Calculated properties

monoclinic Al₅P₃Se₃ (Cm), (110) surface plane by r2SCAN meta-GGA (remark: may be polar) -> surface formation energy 0.87 J/m²
tetragonal Zr₂Ge (I4/mcm), (111) surface plane by GGA-PBEsol -> surface formation energy 2.12 J/m²
cubic Tl₂B₁₂H₁₂ (Fm3̄), (311) surface plane by r2SCAN+rVV10 -> surface formation energy 0.19 J/m²
tetragonal InZn₂NaTe₄ (I4̄), (102) surface plane by r2SCAN meta-GGA -> surface formation energy 0.25 J/m²
rhombohedral Zr₃ON (R3̄), (0001) surface plane by r2SCAN meta-GGA -> surface formation energy 1.79 J/m²
tetragonal Ca₂Ga₂SiO₈H₂ (I4̄2m), (110) surface plane by r2SCAN+rVV10 -> surface formation energy 1.34 J/m²
Mg2Ir6B (Fm-3m), (111) surface by r2SCAN meta-GGA -> surface formation energy 2.12 J/m²
orthorhombic GaPtSm (Pnma), (210) surface plane by r2SCAN meta-GGA -> surface formation energy 1.20 J/m²
hexagonal Al₃Ta₅C (P6₃/mcm), (101̄1) surface plane by r2SCAN meta-GGA -> surface formation energy 2.67 J/m²
BaMg10Ag2 (Fmmm), (111) surface by r2SCAN meta-GGA -> surface formation energy 0.73 J/m²
orthorhombic Ta₃O₈ (Pmma), (001) surface plane by r2SCAN meta-GGA -> surface formation energy 0.69 J/m²
CaC2 (I4/mmm), (110) surface by r2SCAN meta-GGA -> surface formation energy 0.46 J/m²